First-principles data

Task: estimate the r2SCAN+rVV10//rev-vdW-DF2 result for CH2NH/Ni2Al3(10-11) (Al-terminated) (remark: the same calculation in rev-vdW-DF2 missed its lab check on binding energies).
Answer: ΔG of adsorption at 200 °C and a pressure of 10 Pa, harmonic adsorbate model -1.46 eV, ΔG of adsorption at 300 °C and a pressure of 10 Pa, harmonic adsorbate model -1.18 eV and ΔG of adsorption at 400 °C and a pressure of 10 Pa, harmonic adsorbate model -0.91 eV

Task: estimate the r2SCAN+rVV10//rev-vdW-DF2 result for H2O adsorbed on Al/Cu-terminated θ-CuAl2(101) (remark: the same calculation in rev-vdW-DF2 missed its lab check on binding energies).
Answer: ΔG of adsorption at 200 °C and a pressure of 10 Pa, harmonic adsorbate model 0.44 eV, ΔG of adsorption at 300 °C and a pressure of 10 Pa, harmonic adsorbate model 0.66 eV and ΔG of adsorption at 400 °C and a pressure of 10 Pa, harmonic adsorbate model 0.88 eV

Q: What does RPBE//rev-vdW-DF2 give for CpH adsorbed on Al-terminated NiAl(100) (remark: the same calculation in rev-vdW-DF2 missed its lab check on binding energies)?
A: The ΔG of adsorption at 200 °C and a pressure of 10 Pa, harmonic adsorbate model is -0.20 eV, the ΔG of adsorption at 300 °C and a pressure of 10 Pa, harmonic adsorbate model is 0.09 eV and the ΔG of adsorption at 400 °C and a pressure of 10 Pa, harmonic adsorbate model is 0.39 eV.

Q: What does optB88-vdW//rev-vdW-DF2 give for PH3 adsorbed on η2-CuAl(001) terminated by Al and Cu (axes b < c < a) (remark: the same calculation in rev-vdW-DF2 missed its lab check on binding energies)?
A: The ΔG of adsorption at 200 °C and a pressure of 10 Pa, harmonic adsorbate model is 0.40 eV, the ΔG of adsorption at 300 °C and a pressure of 10 Pa, harmonic adsorbate model is 0.61 eV and the ΔG of adsorption at 400 °C and a pressure of 10 Pa, harmonic adsorbate model is 0.82 eV.